Calculated properties

Within revTPSS, ordered Mg0.5Cd0.5Te0.5Se0.5 (I2_12_12_1, orthorhombic) (remark: doubtful: it includes the strain energy of another functional's geometry) is found to have an energy of mixing from MgCdTe2 and MgCdSe2 in the I-42d structure of 14.59 meV/atom.